CdHg3Zn4S8 (P3m1)
functional: r²SCAN
formation energy per atom: -0.6 eV per atom

TaPt6Sn (P4/mmm), -4.5% biaxial strain in the (001) plane
functional: r²SCAN
strain along the (001) plane normal: 5.301 %

Sn7Si (P-4m2)
functional: r²SCAN
volume per atom: 33 Å³ per atom

MgCd2Sc6Al3 (C2/m), in the MgCd2Sc6In3 lattice
functional: MACE-MPA-0 (machine-learned potential)
G_VRH: 32.63 GPa
VRH Young's modulus: 80.36 GPa
Voigt-Reuss-Hill Poisson ratio ν_VRH: 0.231
longitudinal acoustic velocity (polycrystalline average): 5.039 km/s
v_t (polycrystal): 2.979 km/s
Debye temperature from elastic constants: 347.6 K

BTe (Fmm2), strained +2.25% in shear between [010] and [100]
functional: GLLB-SC
remark: doubtful
conduction-band effective mass: 0.30 m_0

W2S3Te, sheet
functional: GGA-PBEsol
remark: doubtful
conduction band minimum below the vacuum level: 4.2 eV

LaEuTi2O6 (P4/mmm)
functional: PET-OMat-S (machine-learned potential)
remark: without LO-TO splitting
maximum zone-center phonon frequency (no LO-TO splitting): 622 cm⁻¹

anti-NiAs-type RhB
functional: r²SCAN
remark: without LO-TO splitting
maximum zone-center phonon frequency (no LO-TO splitting): 564 cm⁻¹

Cu3AuZn (C2/c)
functional: r²SCAN
average nearest-neighbor distance at the 12-coordinate Cu site: 2.646 Å

HfRe2S3Se2Te (Cm), (001) plane strained biaxially by -0.8%
functional: r²SCAN+rVV10
unit-cell edge length a: 17.03 Å
cell length b: 3.317 Å
unit-cell edge length c: 6.840 Å
mass per unit volume: 8.397 g/cm^3
mean nearest-neighbor separation: 2.466 Å
minimum distance from Re to its nearest neighbors: 2.350 Å

Nb2TiWC4 (P3m1)
functional: r²SCAN+SOC
formation energy per atom: -0.2 eV per atom

C6H10INO2 (P-1), at 8 GPa
functional: rVV10
remark: doubtful
conduction-band effective mass: 3.07 m_0